Simulation summary

orthorhombic Cd3ZnO4 [#65], neutral cadmium vacancy (site 2 of 2), pure-element reservoirs, 32-atom supercell by r2SCAN → ΔE_f 4.36 eV
monoclinic Bi2SSeI2 [#6], isolated sheet, 3-layer by rVV10 (remark: doubtful) → E_vac − E_CBM 4.74 eV
tetragonal YCuMnGe2 [#119], neutral copper vacancy, 25-atom supercell by PBEsol → DOS near E_F (about ±0.4 eV) 0.601 states/eV per atom, spin polarisation of the electronic states near the Fermi level -15.81 %, M_tot per cell 15.21 μ_B, largest atomic spin magnetic moment 3.000 μ_B
(010)-oriented monoclinic InGaS2Se surface [#8], 7.6 Å thick film by PBEsol → computed lowest direct band-gap energy E_dir 1.931 eV
tetragonal Ir3CuZn4 [#139], lithium dopant on a zinc site, 25% Li-doped by HSE12 → DOS near E_F (about ±0.4 eV) 0.330 states/eV per atom
orthorhombic magnesium selenide [#59], sulfur dopant on a selenium site (site 2 of 2), 2.78% S-doped by LDA → computed largest E_g near the Fermi energy 2.247 eV, computed highest occupied to lowest unoccupied eigenvalue gap 2.247 eV [measured: undoped MgSe (zincblende, F-43m): band gap = 4.0 eV]
monoclinic NbMoS2Se2 [#12], isolated sheet, 1 monolayer by MS1 (remark: doubtful: it includes the strain energy of another functional's geometry) → formation energy from the elements -0.83 eV/atom
tetragonal Pd2CuSn [#123], bismuth dopant on a tin site, 1 out of 8 by HSE06 (remark: doubtful: it includes the strain energy of another functional's geometry) → energy of substitution 1.25 eV
rhombohedral Na2AgTlF6 [#146] by HSE06 → lattice parameter a 5.866 Å, length of lattice vector c 15.60 Å
monoclinic Ga5As2Sb3 [#8], neutral gallium vacancy (site 3 of 5), 30-atom supercell by r2SCAN → mean outward relaxation of the nearest neighbours around the defect -0.203 Å, max. displacement of host atoms 0.369 Å
monoclinic Pd5In6 [#12], gold dopant on a palladium site (site 3 of 3), 1 out of 15 by HSE06 (remark: doubtful: it includes the strain energy of another functional's geometry) → energy of substitution 1.23 eV
cubic TiRuFeGe [#216] by LDA (remark: doubtful: the gap is so narrow that the bands may be crossed or inverted) → computed lowest direct band-gap energy E_dir 0.066 eV